DFT results

| formula | space group | case | functional | remark | result |
|---|---|---|---|---|---|
| amorphous In-Zn oxide (In:Zn = 1:2) | - | O atom (bonded to 1 In and 3 Zn; 2.41 Å from the defect) at an O vacancy holding two H (charge 0; as two H on metals; the missing O was bonded to 1 In and 3 Zn; nearest metals Zn at 1.8 Å, In at 1.8 Å, Zn at 2.2 Å, Zn at 2.7 Å and In at 3.2 Å) | LAK on r²SCAN geometries | such values missed their lab check; a learned potential made the glass | ¹⁷O C_Q -1.88 MHz |
| wurtzite AlN with Ca on 8.33% of the cation sites and Zr on 8.33% of the cation sites | - | (0001) film at 0% biaxial strain, one quasi-random Al40Ca4Zr4N48 cell, uniform polarization reversal through the layered hexagonal structure | r2SCAN meta-GGA | the same calculation in r2SCAN+rVV10 missed its lab check; real films switch at far lower fields | forward-switching intrinsic E_c, from the steepest gradient of the energy–polarization path 31.2 MV/cm; intrinsic coercive field from max. dE/dP along the path, backward switching 30.0 MV/cm |
| α-gallium mononitride | - | beryllium–fluorine defect pair (Be_Ga–F_i), charge 0, C1 symmetry, local vibrational mode: the highest of 5 | r2SCAN meta-GGA | may lie within the host's longitudinal optical band | fraction of the mode's kinetic energy on one N atom 1.80 Å from the defect Be atom 0.50; proportion of the vibrational mode's kinetic energy localised on the fluorine of the defect 0.11; proportion of the vibrational mode's kinetic energy localised on the beryllium of the defect 0.07; fraction of the mode's kinetic energy on one N atom 1.53 Å from the defect F atom 0.06; fraction of the mode's kinetic energy on one N atom 1.72 Å from the defect Be atom 0.03; fraction of the mode's kinetic energy on one N atom 1.74 Å from the defect Be atom 0.03 |
| elemental tantalum | Im-3m | randomly distributed substitutional Ni on Ta sites, 3.0 per 100 lattice sites | DFT (PBEsol) | - | D_calc 17.0 g/cm³; volume change relative to the perfect crystal with the same number of lattice sites (uncertainty at least 0.5 percentage points) -1.1 % |